First-principles data

Calculations on a surface O atom (bonded to Si, and to Si of the adsorbate; 0.3 Å below the adsorbate-free surface's top heavy atom) beside the adsorbed product of the step O-H* + SiMe(OMe)3 → O-SiMe(OMe)2* + MeOH on hydroxylated α-cristobalite SiO2(101) (single silanols, 4.9 OH/nm²) (adsorbed at a surface density of 0.61 × 10¹⁴ per cm²) with r2SCAN+rVV10 (remark: the product may have lower forms) yield a d(O–Si) of 1.61 Å and an O(surface)-Si(adsorbate) bond distance of 1.62 Å.